DFT results

HSE predicts that a substitutional Zn impurity at the Cu site (Zn_Cu) in L12 AuCu3 (space group Pm-3m, #221) (1 of 24 replaced) (remark: doubtful) has an energy of substitution of -0.32 eV.

GGA-PBEsol gives a substitutional Br impurity at the O site (Br_O) in rhombohedral perovskite AlLaO3 (1 of 24 replaced) an energy of substitution of 8.46 eV.

optPBE-vdW gives a substitutional Rb impurity at the Sr site (Rb_Sr) (6-fold site) in palmierite-type O8Sr3V2 (1 of 12 replaced) (remark: doubtful: it includes the strain energy of another functional's geometry) an energy of substitution of 5.18 eV.

GGA-PBEsol gives Ti substituting for Hf (site 1 of 2) in CaHf4S8 (space group R-3m) (1 in 8) an energy of substitution of 0.45 eV.

r²SCAN predicts that a Na substitutional (Na_In) in In (space group Im-3m, #229) (1 of 32 replaced) (remark: doubtful) has an energy of substitution of -0.79 eV.

r2SCAN+SOC predicts that a substitutional Ga impurity at the Ti site (Ga_Ti) in NiAs-type SeTi (1 of 18 replaced) (remark: doubtful: it includes the strain energy of another functional's geometry) has an energy of substitution of 2.80 eV.

r2SCAN+rVV10 predicts that Co substituting for Pt (site 1 of 3) in Sr2Pt4Ga3As (space group C222) (1 in 12) (remark: doubtful: it includes the strain energy of another functional's geometry) has an energy of substitution of 1.71 eV.

AM05 predicts that a substitutional Ge impurity at the Te site (Ge_Te) in zincblende MgTe (1 of 16 replaced) (remark: doubtful: it includes the strain energy of another functional's geometry) has an energy of substitution of 3.97 eV.

r2SCAN+SOC predicts that a substitutional Al impurity at the Ge site (Al_Ge) in BiGe3Sc8Te4 (space group R-3m, #166) (1 of 6 replaced) (remark: doubtful: it includes the strain energy of another functional's geometry) has an energy of substitution of 2.17 eV.

optB86b-vdW predicts that a substitutional Au impurity at the Ni site (Au_Ni) (11-fold site) in Ni5Si2 (space group P2/m, #10) (1 of 20 replaced) (remark: doubtful: it includes the strain energy of another functional's geometry) has an energy of substitution of 1.11 eV.

r2SCAN+D3(BJ)+SOC gives a substitutional Zn impurity at the Ga site (Zn_Ga) in Au2Ga2Y (space group I4/mmm, #139) (1 of 10 replaced) (remark: doubtful: it includes the strain energy of another functional's geometry) an energy of substitution of 0.18 eV.

r²SCAN predicts that a substitutional Ta impurity at the Ge site (Ta_Ge) in chalcopyrite As2GeZn (1 of 8 replaced) has an energy of substitution of 1.06 eV.

HSE gives a substitutional Mg impurity at the Zn site (Mg_Zn) (site 2 of 2) in CdHg3S6Zn2 (space group P3m1, #156) (1 of 6 replaced) (remark: doubtful: it includes the strain energy of another functional's geometry) an energy of substitution of -1.35 eV.

r²SCAN predicts that a substitutional Pd impurity at the Ni site (Pd_Ni) in Fe2Ir9Ni (space group P4/mmm, #123) (1 of 4 replaced) (remark: doubtful) has an energy of substitution of -5.50 eV.

SevenNet-0+D3(BJ) (machine-learned potential) gives a substitutional C impurity at the N site (C_N) (5-fold site) in Ge2Li4N6Sr3 (space group C2/m, #12) (1 of 18 replaced) an energy of substitution of 2.11 eV.

GGA-PBEsol predicts that In substituting for Al (site 1 of 3) in Pt2NiAl3 (space group R3m) (1 in 12) has an energy of substitution of 1.16 eV.

GGA-PBEsol gives Ba substituting for K in RbKMg2H6 (space group P4/mmm) (1 in 4) an energy of substitution of -0.35 eV.

rev-vdW-DF2 predicts that Bi substituting for Ge (site 1 of 2) in Pd2Ge (space group P31m) (1 in 9) (remark: doubtful: it includes the strain energy of another functional's geometry) has an energy of substitution of 2.04 eV.

r²SCAN predicts that a substitutional Pb impurity at the Al site (Pb_Al) in AlCu4GaScTi (space group P4/mmm, #123) (1 of 4 replaced) has an energy of substitution of 1.84 eV.

rVV10 gives a substitutional Ni impurity at the S site (Ni_S) in GaS (space group R-3m, #166) (1 of 14 replaced) an energy of substitution of 3.01 eV.

SCAN+rVV10 gives a substitutional S impurity at the P site (S_P) in As3PSn2Zn2 (space group C2, #5) (1 of 4 replaced) (remark: doubtful: it includes the strain energy of another functional's geometry) an energy of substitution of -0.01 eV.

r²SCAN gives a substitutional As impurity at the Te site (As_Te) (3-fold site) in AgBaTe3Y (space group Cmcm, #63) (1 of 18 replaced) (remark: doubtful) an energy of substitution of 1.70 eV.

r2SCAN+SOC gives a substitutional Sn impurity at the Sb site (Sn_Sb) (site 1 of 3) in As4Ga7Sb3 (space group P1, #1) (1 of 6 replaced) (remark: doubtful: it includes the strain energy of another functional's geometry) an energy of substitution of 0.80 eV.

MACE-MPA-0 (machine-learned potential) gives a substitutional Rh impurity at the Co site (Rh_Co) in CoGeMg (space group P4/nmm, #129) (1 of 8 replaced) an energy of substitution of -0.80 eV.

r²SCAN predicts that a substitutional O impurity at the S site (O_S) in stannite Cu2GeHgS4 (space group I-42m, #121) (1 of 16 replaced) has an energy of substitution of -0.59 eV.

r²SCAN predicts that a substitutional P impurity at the Te site (P_Te) in BiLaTeY (space group R3m, #160) (1 of 7 replaced) has an energy of substitution of -0.24 eV.

MACE-MPA-0 (machine-learned potential) gives a substitutional Eu impurity at the Sr site (Eu_Sr) in Al2CuSr (space group R-3m, #166) (1 of 8 replaced) an energy of substitution of -0.09 eV.

WC predicts that a substitutional Zn impurity at the Li site (Zn_Li) in F6LiSb (space group R-3, #148) (1 of 4 replaced) has an energy of substitution of 2.64 eV.

vdW-DF3-opt2 predicts that a substitutional As impurity at the Se site (As_Se) (site 3 of 4) in Se2Ta (space group P-6m2, #187) (1 of 24 replaced) (remark: doubtful: it includes the strain energy of another functional's geometry) has an energy of substitution of 1.53 eV.

PET-MAD-S 1.6 (machine-learned potential) gives a substitutional Bi impurity at the Se site (Bi_Se) (site 7 of 10) in Pt3Se10SnZr (space group P3m1, #156) (1 of 30 replaced) (remark: doubtful: it includes the strain energy of another functional's geometry) an energy of substitution of 0.36 eV.

BEEF-vdW gives a substitutional Bi impurity at the Ta site (Bi_Ta) in trirutile O6Ta2V (1 of 8 replaced) (remark: not the ground state; doubtful: it includes the strain energy of another functional's geometry) an energy of substitution of 4.38 eV.

r2SCAN+rVV10 predicts that a substitutional Fe impurity at the Ni site (Fe_Ni) in BNi2Sc (space group P3212, #153) (1 of 18 replaced) has an energy of substitution of 1.26 eV.